DFT results

- benzaldehyde adsorbed on W(110), with half a layer of O in threefold hollows (2×1), intact molecule, surface coverage 0.88 nm^-2: r2SCAN+rVV10 length of the shortest adsorbate-to-surface C-W bond 2.25 Å, length of the shortest adsorbate-to-surface O-W bond 2.07 Å, largest C-O bond length change upon adsorption 0.232 Å, largest C-H bond length change upon adsorption -0.017 Å, largest Δd(C-C) on adsorption 0.014 Å